{"compound": "Ga7Au2Ca3", "space_group": "C2/m", "system": "Sc incorporated on the Ca sublattice (16-fold site), 1 in every 9 substituted", "method": "GGA-PBEsol", "substitution energy [eV]": -0.05}
{"compound": "W3NbCN3", "space_group": "P-6m2", "system": "Mo incorporated on the W sublattice, 1 in every 9 substituted", "method": "LDA", "remark": "doubtful: it includes the strain energy of another functional's geometry", "substitution energy [eV]": -0.30}
{"compound": "Al5Rh2", "space_group": "P63/mmc", "system": "Pt incorporated on the Rh sublattice (9-fold site), 1 in every 8 substituted", "method": "SevenNet-l3i5 (machine-learned potential)", "substitution energy [eV]": -0.13}
{"compound": "Ga3Mo", "space_group": "P42/mnm", "system": "Li incorporated on the Ga sublattice (3-fold site), 1 in every 24 substituted", "method": "r²SCAN", "substitution energy [eV]": 1.12}